1. C diffusion along the Σ13 (510)[001] symmetric tilt grain boundary in bcc Mo: PBEsol (remark: the same calculation in r2SCAN missed its lab check) substitutional carbon energy relative to the most stable carbon state there 1.80 eV, relative stability of the C interstitial (energy above the lowest-energy C state there) 0.00 eV